Calculated properties

Within RPBE + transition-state theory with r²SCAN vibrations, the Mo atom adsorbed on Si-terminated MoSi₂(101) (C11b phase) (without reconstruction, thermodynamically most stable termination) (remark: the same calculation in r2SCAN missed its lab check on pure metals' adatoms; this ideal face wouldn't be stable in equilibrium) is found to have a base-10 logarithm of the defect diffusion coefficient (cm²/s) parallel to [010] at 300 °C of -9.8.